First-principles data

SevenNet-0 (machine-learned potential) run on Pt2Ag3 (No. 84) finished: bulk elastic modulus = 126 GPa
r2SCAN meta-GGA run on Ba2Pt2Ga2SnPbGe2 (No. 5) finished: bulk elastic modulus = 69 GPa